We ran binary-encounter-Bethe (BEB) theory on G0W0 levels//ωB97X-D3(BJ) on gaseous SnOBr (name: bromooxotin) (remark: not checked against measurements) and found that its total electron-impact ionization cross section at 100 eV is 9.26 Å², its total electron-impact ionization cross section at 200 eV is 7.06 Å², its total electron-impact ionization cross section at 500 eV is 4.03 Å² and its total electron-impact ionization cross section at 1000 eV is 2.41 Å².
When gaseous ZnH(CF3) (name: hydrido(trifluoromethyl)zinc) is calculated with binary-encounter-Bethe (BEB) theory on G0W0 levels//ωB97X-D3(BJ) (remark: not checked against measurements), the total electron-impact ionization cross section at 100 eV is 8.41 Å², the total electron-impact ionization cross section at 200 eV is 7.85 Å², the total electron-impact ionization cross section at 500 eV is 5.40 Å² and the total electron-impact ionization cross section at 1000 eV is 3.54 Å².
We ran binary-encounter-Bethe (BEB) theory on G0W0 levels//ωB97X-D3(BJ) on gaseous Ge(iPr)Cl3 (name: trichloro(isopropyl)germane) (remark: not checked against measurements) and found that its total electron-impact ionization cross section at 100 eV is 20.8 Å², its total electron-impact ionization cross section at 200 eV is 16.1 Å², its total electron-impact ionization cross section at 500 eV is 9.20 Å² and its total electron-impact ionization cross section at 1000 eV is 5.51 Å².
We ran binary-encounter-Bethe (BEB) theory on G0W0 levels//ωB97X-D3(BJ) on gaseous AlMe2(O2CH) (name: (formato)dimethylaluminium) (remark: not checked against measurements) and found that its total electron-impact ionization cross section at 100 eV is 13.8 Å², its total electron-impact ionization cross section at 200 eV is 11.1 Å², its total electron-impact ionization cross section at 500 eV is 6.60 Å² and its total electron-impact ionization cross section at 1000 eV is 4.02 Å².